We ran PBE+D3(BJ) on a neutral Te-on-Ti antisite in TiWS$_2$Te$_2$ (P$\bar{6}$m2, No. 187) (24 atoms per supercell) and found that its average outward breathing displacement of the defect's nearest neighbours is 0.175 Å and its greatest distance moved by any host atom is 0.182 Å.
When a neutral Zr-on-Hf antisite in ordered Hf$_{0.5}$Zr$_{0.5}$C (R$\bar{3}$m, No. 166) (32-atom supercell under +1% (0001) biaxial strain ({111} of the parent cubic lattice)) is calculated with PBE, the average outward breathing displacement of the defect's nearest neighbours is 0.012 Å and the greatest distance moved by any host atom is 0.012 Å.